First-principles data

Task: estimate the HSE06 result for Pd$_{\mathrm{Ni}}$ in Ni$_{3}$Pt$_{3}$Mo in P6$_{3}$/m, hexagonal (1 of 12 replaced).
Answer: electronic density of states near the Fermi level (within about 0.4 eV) 0.523 states/eV per atom

Task: estimate the AM05 result for Hf4NbMoN6 in Amm2.
Answer: electronic density of states near the Fermi level (within about 0.4 eV) 0.328 states/eV per atom

Task: estimate the BEEF-vdW result for Cl$_{\mathrm{Se}}$ (site 1 of 2) in 4Hb-tantalum diselenide (1 of 24 replaced).
Answer: electronic density of states near the Fermi level (within about 0.4 eV) 0.577 states/eV per atom

Q: What does r²SCAN give for SrAu2Ge2 in Fmmm?
A: The electronic density of states near the Fermi level (within about 0.4 eV) is 0.311 states/eV per atom.

Q: What does rMS-RPBEl give for Ge$_{\mathrm{Pd}}$ in Pd$_{2}$Ti in I4/mmm, tetragonal (1 of 18 replaced)?
A: The electronic density of states near the Fermi level (within about 0.4 eV) is 0.535 states/eV per atom.

Task: estimate the rev-vdW-DF2 result for W$_{\mathrm{Hf}}$ in 1T-hafnium ditelluride (1 of 9 replaced).
Answer: electronic density of states near the Fermi level (within about 0.4 eV) 0.403 states/eV per atom

Q: What does r²SCAN give for Zn$_{\mathrm{Pd}}$ (site 1 of 2) in Pd$_{2}$PtCo$_{3}$ in P3m1, trigonal (dopant: Zn, 12.5%)?
A: The electronic density of states near the Fermi level (within about 0.4 eV) is 0.859 states/eV per atom, the spin polarization near the Fermi level is -64.56 %, the total magnetization of the cell is 25.52 μ_B and the highest spin moment of any atom is 2.124 μ_B.

Q: What does r²SCAN give for neutral Ar$_{\mathrm{i}}$ in Cu$_{2}$CaSr$_{2}$ in P4/mbm, tetragonal (supercell size: 30 atoms)?
A: The electronic density of states near the Fermi level (within about 0.4 eV) is 0.663 states/eV per atom.

Task: estimate the r²SCAN result for neutral V$_{\mathrm{In}}$ in In$_{2}$Cu$_{2}$PdPtZr$_{2}$ in P$\bar{4}$m2, tetragonal (supercell size: 32 atoms).
Answer: electronic density of states near the Fermi level (within about 0.4 eV) 0.500 states/eV per atom

Q: What does r²SCAN+SOC give for Ir substituting for Si in Co3Si in P63/mmc (1 in 6)?
A: The electronic density of states near the Fermi level (within about 0.4 eV) is 1.198 states/eV per atom.

Q: What does PBEsol give for neutral V$_{\mathrm{Nb}}$ in potassium hexachloroniobate(IV) in P4/mnc, tetragonal (supercell size: 36 atoms)?
A: The electronic density of states near the Fermi level (within about 0.4 eV) is 0.508 states/eV per atom.

Task: estimate the r²SCAN result for Ga$_{3}$Y in R$\bar{3}$m, rhombohedral.
Answer: electronic density of states near the Fermi level (within about 0.4 eV) 0.289 states/eV per atom